Simulation summary

AgS [Cmcm], wavelength: 633, thickness: 10
functional: PBE
least plasma energy over polarisations: 0.91 eV
width of the clear window above the lowest plasmon: 0.00 eV
reflectance at 633 nm: 19 %
plasmonic quality −ε1/ε2 at 633 nm: 0.00
lightness L*: 47
redness a*: 4

C1 Cl1 N1 Pb1 S1 [#2], gap: HSE06, wavelength: 589, thickness: 500
functional: an independent-particle absorption spectrum with spin-orbit coupling (PBE, with HSE06's shift)
Abbe number with spin-orbit coupling: 9.8

CoScO3 [R3c]
functional: r²SCAN, of the electrons alone, at long wavelengths
refractive index: 2.824
birefringence: 0.013

Al4 Ti1 [#87]
functional: r²SCAN
energy of formation: -0.23 eV/atom

Li2SrNb2O7 [Cmcm]
functional: HSE06, of the electrons alone, at long wavelengths
birefringence: 0.089
refractive index: 2.080

In2Sn17 [P1]
functional: HSE06
calculated band gap: 0.93 eV

B3 beryllium telluride, temperature: 300, carriers: holes, doping: 19
functional: r²SCAN
rate at which polar phonons scatter holes in the pure crystal at 300 K: 7.6 per ps
electronic permittivity, as AMSET was given it: 6.9
static permittivity, as AMSET was given it: 8.2
polar phonon's effective energy: 62 meV
longitudinal modulus, as AMSET was given it: 116 GPa

Cs1 O6 V1 W1 [#70]
functional: r²SCAN
energy of formation: -2.44 eV/atom

Br1 I1 O4 Ta2 [#38]
functional: HSE06
calculated least direct gap: 1.95 eV

B2 Cl1 K3 O10 Si3 [#82]
functional: r²SCAN
density: 2.68 g/cm³
energy above competing phases: 25 meV/atom
cohesive energy: 5.81 eV/atom

Pb1 S1 Se2 Sr2 [#44]
functional: r²SCAN+rVV10
calculated band gap: 2.51 eV

Au2 Cl4 Zn1 [#82]
functional: r²SCAN+rVV10
energy of formation: -0.56 eV/atom

Li2 N5 Ti4 [#164]
functional: r²SCAN
density: 4.56 g/cm³
energy above competing phases: 26 meV/atom
cohesive energy: 5.78 eV/atom
states at Fermi level: 0.26 per eV per atom

Sb3 Ti5 Zn1 [#193]
functional: r²SCAN
share of sunlight that a flat surface absorbs: 46 %
plasmonic quality −ε1/ε2 at 300 nm: 0.00
reflectance at 300 nm: 40 %
transmittance of daylight through a film 10 nm thick: 31 %
contrast of the reflectance between polarisations at 300 nm: 6 points
ratio of the second-greatest to the greatest of the three principal plasma energies: 0.93

As1 I1 Te1 [#156]
functional: r²SCAN+rVV10
hole mass in the heaviest direction: 0.95 mₑ
holes' distance to the next band at their edge: 0.73 eV
electrons' least distance to the next band, among the states near their edge: 0.32 eV
holes' least distance to the next band, among the states near their edge: 0.60 eV
mean electron mass within the layers: 0.47 mₑ

3R-Nb2CS2
functional: r²SCAN+rVV10, for the best-conducting or the mean polarisation
energy of the lowest plasmon for the best-conducting or the mean polarisation: 22.16 eV